Crystal  Space group  System  Method  Remark  Result
Pb<sub>5</sub>SnSe<sub>3</sub>Te<sub>3</sub>  Cm  neutral tin on the tellurium site (site 1 of 3), 36-site supercell  DFT-LDA  doubtful: the moment doesn't fit the electron count, so bands are partly filled on this k-mesh  calculated energy gap between occupied and unoccupied states 0.000 eV
IrB  -  thin film exposing the (100) face, ~8 Å thick, outermost Ir replaced by Rh  HSE03  -  N(E) within ~0.2 eV of E<sub>F</sub> 0.431 states/eV per atom
InAlPAs  Cm  (010) surface, 10.2 Å film  sX-LDA  -  calculated direct gap E<sub>g</sub>,dir 1.624 eV
TiWMo2Co12  P-6m2  Ta substituting for Mo, 1 in 6  r2SCAN meta-GGA  -  unit cell dimension a 5.052 angstrom; cell parameter along the c axis 8.107 angstrom; ⟨d⟩ from the doped site to its 12 NNs 2.553 angstrom; ΔV/V (per-atom volumes) 0.377 %